Computed values

Q: What does r2SCAN+U and HSE06 give for chromium(III) arsenate (space group Cmmm, No. 65)?
A: The static dielectric constant is 12.0.

Task: estimate the r²SCAN result for ordered CaMgGe₀.₅Si₀.₅ (space group P4mm, No. 99).
Answer: static dielectric constant 27.7

Task: estimate the r²SCAN result for Sr₂Si₅N₈ (space group Pmn2₁, No. 31).
Answer: static dielectric constant 12.4

Q: What does r²SCAN give for BiCaO₂F (space group P2₁/m, No. 11)?
A: The static dielectric constant is 11.2.

Q: What does r2SCAN and r2SCAN+rVV10 give for TaS₄ (space group C2/c, No. 15)?
A: The static dielectric constant is 7.7.

Task: estimate the r²SCAN result for strontium zinc oxide (space group Pnma, No. 62).
Answer: static dielectric constant 13.2

Q: What does r²SCAN give for GaCuGeS₄ (space group I-4, No. 82)?
A: The static dielectric constant is 9.6.

Task: estimate the r²SCAN result for Sc₂Sr₃O₆ (space group I4/mmm, No. 139).
Answer: static dielectric constant 24.8